HSE06 (partly with r2SCAN force constants) + T-matrix and Boltzmann transport predicts that La on Ga's site in ZnInGaO4 (R3m) (ordered model, neutral, 1e20 defects/cm³) (remark: the same calculation in r2SCAN missed its lab check; the real, disordered material conducts heat much less well) has an average inverse phonon lifetime due to defects at 0.5 THz of 0.018 ns⁻¹, an average inverse phonon lifetime due to defects at 1 THz of 0.42 ns⁻¹, an average inverse phonon lifetime due to defects at 1.5 THz of 4.8 ns⁻¹, an average inverse phonon lifetime due to defects at 2 THz of 130 ns⁻¹, an average inverse phonon lifetime due to defects at 3 THz of 62 ns⁻¹ and an average inverse phonon lifetime due to defects at 4 THz of 42 ns⁻¹.
r2SCAN+rVV10 gives the reaction Hf-O-H* + SiH(NMe2)3 → Hf-O-SiH(NMe2)2* + HNMe2 (next cycle's ligand exchange; following O-H* + HfCl4 → O-HfCl3* + HCl and then O-HfCl3* + H2O → O-HfCl2(OH)* + HCl and then O-HfCl2(OH)* + H2O → O-HfCl(OH)2* + HCl and then O-HfCl(OH)2* + H2O → O-Hf(OH)3* + HCl; the grafted Hf is bonded to one O and one OH of the surface) on α-cristobalite SiO2(101) terminated by 4.9 non-geminal single silanol groups per nm² (1.63 nm² surface cell) (remark: this method missed its lab check on barriers) an activation energy from the adsorbed state of 0.53 eV, an E_TS relative to separated reactants of -0.61 eV, an E_b,rev referenced to the adsorbed products of 1.16 eV and an overall energy barrier including desorption (largest rise from any state to a later one) of 0.56 eV.
LC-ωPBE-D3(BJ)/SMD//B3LYP-D4 gives the aqueous cleavage of the Si-C bond of SiF3-CH3 (a cluster model of a low-k organosilicate) by OH⁻ with N(CH3)4⁺ (3 further explicit waters, etchant at 1 mol/L, its parts already together, associative path) (remark: this method missed its lab check) a ΔG_RC relative to isolated reactants (T = 25 °C) of 35.8 kJ mol⁻¹, a ΔG at 25 °C from the separated reactants to the first transition state (Si–O bond formation with hydrogen transfer) of 43.1 kJ mol⁻¹, a G(adduct intermediate) − G(separated reactants) at 25 °C of -51.3 kJ mol⁻¹, a Gibbs energy of the second transition state relative to the separated reactants (Si-O forms, Si-C breaks and H transfer, 25 °C) of 95.2 kJ/mol and a ΔG_PC relative to isolated reactants (T = 25 °C) of -147.8 kJ mol⁻¹.
rev-vdW-DF2 gives solid Cu(C7H11N2)2 (C7H11N2 has SMILES CC([NH-])=CC1=NCCC1) (molecular crystal, space group P-1, Z = 2 in the primitive cell) (remark: this method missed its lab check on differences between like compounds) a change in zero-point vibrational energy (ZPVE) upon sublimation of -5.6 kJ mol⁻¹.
HSE06 gives Ti_i migration in 3C-silicon carbide (path: the lowest for long-range travel, charge +4) (remark: not checked against measurements) an E_mig of 3.65 eV, a migration volume (positive if pressure raises the barrier) of 0.5 Å^3, a biaxial strain sensitivity of the activation energy for migration, (001) plane, tension positive of -9 meV/%, a lower limit over orientations of the slope of hopping barrier versus tensile strain, uniaxial loading along [110] of -85 meV/% and a maximum strain derivative of the migration barrier over orientations, uniaxial stress along [110] (tensile strain positive) of 75 meV/%.
r2SCAN gives an In atom (bonded to 6 O; to 5 O without the defect; 3.67 Å from the defect) at interstitial H (charge -1; as H on metal; nearest metals In at 1.8 Å, Ga at 1.9 Å, In at 2.8 Å, In at 3.0 Å and In at 3.2 Å) in amorphous oxide with a metal composition of In:Ga:Zn = 3:1:1 (remark: such values missed their lab check, which had only other elements; a learned potential made the glass; usually not the lowest form at this charge) a ¹¹⁵In nuclear quadrupole coupling constant (C_Q) of -217 MHz and an electric-field-gradient (EFG) asymmetry η of 0.56.
RPBE on r2SCAN+rVV10 geometries gives Bi adatom on free-standing 1H-phase MoS2 monolayer with three missing S columns about a single ring (remark: not checked against measurements; leaving the opening costs more) a barrier to cross the sheet from its landing position of 3.01 eV.
PBEsol predicts that polar orthorhombic Hf0.5Zr0.5O2 (space group 29) with cation-site Sr at 3.12% and compensating O vacancies on 1.56% of the O sublattice (single-domain (001) epitaxial film at -1% in-plane biaxial strain, single Zr16Hf15SrO63 SQS, 1 ∥ long axis, 3 ∥ polarization defined relative to the fluorite phase) (remark: not checked against measurements) has a piezoelectric coefficient e33 of -1.13 C/m2, a piezoelectric coefficient e31 of -0.97 C/m2, a piezoelectric coefficient e32 of -1.64 C/m2, a piezoelectric coefficient e15 of -0.12 C/m2 and a piezoelectric coefficient e24 of 0.72 C/m2.
optB88-vdW//rev-vdW-DF2 gives N2 adsorbate on Al3Ta(110), Al-terminated (remark: the same calculation in rev-vdW-DF2 missed its lab check) a binding energy to the surface (negative if bound) of -0.14 eV and a reaction energy of formation from gaseous NH3 and gaseous H2 of 1.40 eV.
RPBE//rev-vdW-DF2 predicts that the splitting of adsorbed SiBr3CH3 into adsorbed SiBr2CH3 and one bromine adatom on the silicon-terminated (210) face of TiSi (axis lengths b < c < a) (remark: not checked against measurements) has a Δ_rE for separately adsorbed species of -1.27 eV.
r2SCAN predicts that Cu on Re's site in Re (P63/mmc) (remark: not checked against measurements) has a heat of solution of Cu from bulk copper of 0.69 eV.
r2SCAN+rVV10 predicts that SiMe3(NMe2) adsorbed on bare β-Mo2N(001) (coverage 0.69 per nm², intact) (remark: the surface is metastable, as it has a lower form) has a shortest adsorbate–surface N–Mo distance of 2.40 Å, a largest Δd(Si-N) on adsorption of 0.075 Å, a largest Δd(C-N) on adsorption of 0.032 Å and a largest Δd(C-H) on adsorption of 0.013 Å.
PBEsol gives YRh4B4 (P42/nmc) (r2SCAN structure) a (ρ₀λ)_a, constant mean free path of 12.1 ×10⁻¹⁶ Ω m², a ρ₀λ product along c (constant mean free path approximation) of 17.8 ×10⁻¹⁶ Ω m² and a ρλ product (constant mean free path, from the direction-averaged conductivity) of 13.6 ×10⁻¹⁶ Ω m².
r2SCAN gives interstitial O at the asymmetric 22° grain boundary (10 -9 -1 7)/(5 -11 6 7) in hcp Ru (site ranked 55 of 136 from the most stable by a learned potential, 0.84 solute atoms per nm²) a d_min(O-Ru) of 1.98 Å, a Bader charge on the oxygen solute of -0.98 e and an O solute Voronoi volume of 11.6 Å^3.
r2SCAN+rVV10 predicts that the reaction Si3H8(g) → Si2H5* + SiH3* (dissociative adsorption; Si2H5 goes to the Si atom and SiH3 to the Ge atom) at neighbouring atoms of two dimers in one row (bare Si and bare Ge) on otherwise H-covered Si(001)-2×1 (2.36 nm² cell) (remark: this method missed its lab check on barriers; a lower path may exist) has an activation energy from the adsorbed state of 0.31 eV, an E_TS relative to separated reactants of -0.33 eV, an E_a,rev of 2.21 eV and an overall barrier height, largest energy difference between any state and a later, higher one of 0.31 eV.
r2SCAN on PBEsol geometries gives vanadium atoms randomly occupying silicon lattice sites in vanadium disilicide (P6_222, No. 180) (concentration 5% on the silicon sublattice, 3.2 per 100 sites overall) an approximate V share of the projected DOS at the Fermi level of 94 % and an approximate Si share of the projected DOS at the Fermi level of 6 %.
scalar-relativistic r2SCAN predicts that the As + Cs system (two neutral atoms in free space) (ΔE = E_pair − ΣE_atom, lowest electronic state identified) (remark: not checked against measurements) has an interatomic potential energy U(r) at r = 0.3 Å of 10593.2 eV, an interatomic potential energy U(r) at r = 0.35 Å of 7199.4 eV, an interatomic potential energy U(r) at r = 0.4 Å of 5005.7 eV, an interatomic potential energy U(r) at r = 0.45 Å of 3524.2 eV, an interatomic potential energy U(r) at r = 0.5 Å of 2567.7 eV and an interatomic potential energy U(r) at r = 0.6 Å of 1465.9 eV.
ωB97M-V//ωB97X-D3(BJ) gives the gas-phase dissociative ionization e⁻ + MoCp2F → MoCp2 + F⁺ + 2 e⁻ (remark: not checked against measurements) a 0 K thermochemical limit for the reaction of 21.91 eV.
r2SCAN on r2SCAN+rVV10 geometries predicts that an O atom (bonded to N; one of 2 alike) of gaseous nitric acid (HNO3) (molecule in isolation) has a Bader atomic charge q(O) in the electronic ground state of -0.43 e and a Bader charge on core-ionised O, counting the hole's positive charge of -0.26 e.
ωB97M-V//PBE0-D3(BJ) predicts that gaseous B(NMe2) has a spin multiplicity 2S+1 of the electronic ground state of 1.
LAK + Boltzmann transport with a constant mean free path gives Ca3Al2Ge2 (Immm) (r2SCAN structure, axes a < b < c) (remark: the same calculation in r2SCAN missed its lab check; so anisotropic that a polycrystal's value can lie far from the mean) an apparent charge-carrier density from the modulus of the mean Hall constant at 295 K of 2.64 ×10²² cm⁻³ and a Hall mobility at 295 K divided by the mean free path in nm of 0.620 cm² V⁻¹ s⁻¹.
PBEsol on r2SCAN geometries gives the recoil ejection of Mo from the surface of bare Mo(211) (kick along the outward normal to the Mo atom, which has 8 Mo-Mo bonds to the surface and is outermost, 0.97 nm² cell at 0 K) (remark: the same calculation in r2SCAN missed its lab check on differences between elements' cohesive energies) a neutral Mo removal energy at frozen geometry of 8.38 eV.
one-shot HSE06 on r2SCAN+rVV10 orbitals and geometries gives a free-standing ZrO2 slab (parent phase: polar orthorhombic Pca21, orientation: (011), cation layers: 8) (polarization along c, HCl adsorbed on both sides, 3 per side per 38 Å² surface cell) (remark: not checked against measurements; includes the effect of the field from its faces' net charge; it may have no barrier to the lower form; only metastable) a slab energy in excess of the bulk crystal and free HCl at 0 K, divided by the total area of both surfaces of 0.063 J m-2 and an energy with respect to the bulk monoclinic (P21/c) phase and isolated HCl at 0 K of 81.1 meV per cation.
r2SCAN predicts that LiTaO3 (R3c) (LiNbO3-type structure, in shear on (11-20) along [1-100], other stresses relaxed) (remark: past the first instability in r2SCAN) has a lowest zone-center optical phonon frequency at 17.5% shear strain (negative if imaginary) of 2.53 THz.
RPBE//rev-vdW-DF2 gives Ti(NH2)F3(ads) → TiF3(ads) + NH2(ads) on mixed-terminated (N/Ti) TiN(100) (remark: this method puts whole depositions too far uphill) a Δ_rE for separately adsorbed species of 1.55 eV.
HSE06 + Boltzmann transport with a constant mean free path predicts that CaPtIn (Pnma) (r2SCAN structure, axes b < a < c) (remark: not checked against measurements) has a transverse orbital magnetoresistance Δρ/ρ at Bλ = 100 T nm (averaged over three axes) of 3.2 %, a transverse orbital magnetoresistance Δρ/ρ at Bλ = 1000 T nm (averaged over three axes) of 61 %, an ordinary (orbital) longitudinal magnetoresistance averaged over three axes at a field–mean-free-path product of 100 T nm of 1.6 % and an ordinary (orbital) longitudinal magnetoresistance averaged over three axes at a field–mean-free-path product of 1000 T nm of 25 %.
r2SCAN + T-matrix and Boltzmann transport gives the point defect Na_Ga in α-gallia (defects of charge -2, no scattering by free electrons or holes, mean over crystal directions) (remark: this method missed its lab check on dopants that give free carriers; the defect's scattering is probably a little low) a defect concentration for a 10% reduction in lattice thermal conductivity at 300 K of 1.5e+20 cm⁻³.
r2SCAN+rVV10 on rescaled rev-vdW-DF2 geometries predicts that the Sb_Mo defect 5.0 Å beneath the Si-terminated surface of tetragonal MoSi2(112) (remark: the same calculation in rev-vdW-DF2 missed its lab check on pure metals) has a Sb-on-Mo defect formation energy E_f (chemical potentials: gas-phase SbH3 − 3/2 H2 for Sb, elemental solid for Mo) of 4.82 eV.
ωB97M-V//ωB97X-D3(BJ) gives the gas-phase dissociative ionization e⁻ + VOCl2 → VCl2⁺ + O + 2 e⁻ (remark: not checked against measurements; unsure, as CCSD(T) disagrees) a 0 K thermochemical limit for the reaction of 14.61 eV.
r2SCAN gives a Zn atom (bonded to 5 O; 2.91 Å from the defect) at an O vacancy holding two H (charge +2; as one H on metal and a hydroxyl; the missing O was bonded to 3 Ga; nearest metals Ga at 1.6 Å, Ga at 2.0 Å, Ga at 2.3 Å, Zn at 3.1 Å and Ga at 3.2 Å) in amorphous gallium-zinc oxide (2:1 Ga:Zn) (remark: such values missed their lab check; a learned potential made the glass; the sign means little, as η is near 1) a nuclear quadrupole coupling constant C_Q of ⁶⁷Zn of -16.6 MHz and an electric-field-gradient (EFG) asymmetry η of 0.96.
r2SCAN predicts that an additional silicon atom in the amorphous TiN matrix (initially placed in the largest voids and relaxed, averaged over sites) (remark: this method missed its lab check; a learned potential made the glass; the glass settled further at some sites; single hops understate the barrier to diffusion) has a minimum single-hop barrier of 1.92 eV and a transition-state solution energy for the easiest hop, relative to bulk silicon of 2.48 eV.
rev-vdW-DF2 gives Ti_5 on graphene (non-reacted adsorption configuration) (remark: the same calculation in r2SCAN+rVV10 missed its lab check) an energy of the heaped or upright form less the flat-lying form of -0.67 eV.